First-principles data

DFT (r2SCAN) gives Mg1 O5 Sn2 in Cmcm a weight fraction released as O<sub>2</sub> in the first step of 14.0 %.